Calculated properties

Q: What does rev-vdW-DF2 give for YAg8 (I4/mmm, tetragonal)?
A: The DOS within ~0.2 eV of E_F is 0.430 states/eV per atom.

Q: What does r²SCAN+rVV10 give for NiAgCu2 (R3m, rhombohedral)?
A: The DOS within ~0.2 eV of E_F is 0.493 states/eV per atom, the ⟨v_F⟩ is 5.910 10⁵ m/s and the spin polarization near the Fermi level is -30.29 %.

Task: estimate the vdW-DF-cx result for the (100) facet of CaPtCuGa2 (I-4m2, tetragonal) (6.2 Å film).
Answer: DOS within ~0.2 eV of E_F 0.479 states/eV per atom

Q: What does LDA give for the (100) facet of PtNiSi (P4/nmm, tetragonal) (12.4 Å film)?
A: The DOS within ~0.2 eV of E_F is 0.325 states/eV per atom.

Task: estimate the HSE12s result for the (10-11) facet of Cu2Ni3Ge2 (R-3m, rhombohedral) (10.1 Å film).
Answer: DOS within ~0.2 eV of E_F 0.398 states/eV per atom

Task: estimate the PBEsol result for ordered Hf0.2Ti0.8C (C2/m, monoclinic).
Answer: DOS within ~0.2 eV of E_F 0.150 states/eV per atom

Task: estimate the rev-vdW-DF2 result for a (110) thin film of Zr2NbIn (about 12 Å thick, with Pb for the outermost In).
Answer: DOS within ~0.2 eV of E_F 1.171 states/eV per atom

Q: What does vdW-DF-cx give for ScNi2P2 (I4/mmm)?
A: The DOS within ~0.2 eV of E_F is 0.302 states/eV per atom.

Q: What does PBEsol give for a (010) thin film of Ni2SnSb (about 10 Å thick (on the ordered crystal's own axes))?
A: The DOS within ~0.2 eV of E_F is 0.591 states/eV per atom.

Task: estimate the PBEsol result for Cs2HgF6 (Fm-3m, cubic) (remark: doubtful: the cells may be in different spin or electronic states, so their differences needn't come from the stated change).
Answer: DOS within ~0.2 eV of E_F 1.117 states/eV per atom

Q: What does PBEsol+SOC give for GdRu2B2 (Fddd, orthorhombic)?
A: The DOS within ~0.2 eV of E_F is 0.391 states/eV per atom, the maximum atom-resolved spin moment is 6.744 μB and the maximum absolute local orbital moment is 0.045 μB.

Task: estimate the r²SCAN result for a (010) thin film of Sc3Ta2NbC6 (about 14 Å thick ({11-20} on the underlying hexagonal axes), with Y for the outermost Sc).
Answer: DOS within ~0.2 eV of E_F 0.175 states/eV per atom

Task: estimate the r²SCAN result for a (11-20) thin film of Pd2AsTe (about 8 Å thick, with Se for the outermost Te) (remark: doubtful).
Answer: DOS within ~0.2 eV of E_F 0.415 states/eV per atom

Q: What does HSEsol give for the (001) facet of WCo8 (I4/mmm, tetragonal) (7.0 Å film)?
A: The DOS within ~0.2 eV of E_F is 0.249 states/eV per atom, the spin polarization near the Fermi level is 29.60 % and the maximum atom-resolved spin moment is 2.100 μB.

Q: What does PBEsol give for the (110) facet of Hf2ZrNi (P4/mmm, tetragonal) (11.2 Å film)?
A: The DOS within ~0.2 eV of E_F is 0.937 states/eV per atom.

Q: What does HSE12s give for the (11-20) facet of ordered Zr0.5Ti0.5B2 (P6/mmm, hexagonal) (4.6 Å film) (remark: doubtful)?
A: The DOS within ~0.2 eV of E_F is 0.300 states/eV per atom.